{"formula": "TaVW2", "sg": "Pmmm", "xc": "DFT (r2SCAN)", "energy of formation [eV per atom]": -0.05}
{"formula": "Sn2CGe", "sg": "Cm", "xc": "optB88-vdW", "energy of formation [eV per atom]": 0.62}
{"formula": "ZnLu2O4", "sg": "I4/mmm", "xc": "revPBE+D3(BJ)", "remark": "doubtful: it includes the strain energy of another functional's geometry", "energy of formation [eV per atom]": -2.53}
{"formula": "Zr3TiN4", "sg": "Pm-3m", "xc": "AM05", "energy of formation [eV per atom]": -1.81}
{"formula": "Zr6Ir7Ni8Al8", "sg": "Fm-3m", "xc": "DFT (PBE)", "energy of formation [eV per atom]": -0.63}
{"formula": "FeVS2Se2", "sg": "P-6m2", "xc": "r2SCAN+rVV10", "remark": "doubtful: it includes the strain energy of another functional's geometry", "energy of formation [eV per atom]": -0.56}
{"formula": "NiAl", "sg": "P-6m2", "measured": "NiAl (Pm-3m): formation enthalpy = -118.4 kJ/mol", "xc": "DFT (PBEsol)", "energy of formation [eV per atom]": -0.48}
{"formula": "PdAuZn2Ge2", "sg": "R3m", "xc": "PET-OMat-S (machine-learned potential)", "energy of formation [eV per atom]": -0.19}
{"formula": "CdHgSSe", "sg": "P3m1", "xc": "PET-OMat-S (machine-learned potential)", "energy of formation [eV per atom]": -0.40}
{"formula": "GeTaCSn", "sg": "P3m1", "xc": "DFT (PBEsol)", "energy of formation [eV per atom]": 0.75}
{"formula": "TiTaRu2Si4", "sg": "P2/m", "xc": "PET-OMat-S (machine-learned potential)", "energy of formation [eV per atom]": -0.49}
{"formula": "PtNiS2", "sg": "R3m", "xc": "MACE-MPA-0 (machine-learned potential)", "remark": "doubtful: it includes the strain energy of another functional's geometry", "energy of formation [eV per atom]": -0.18}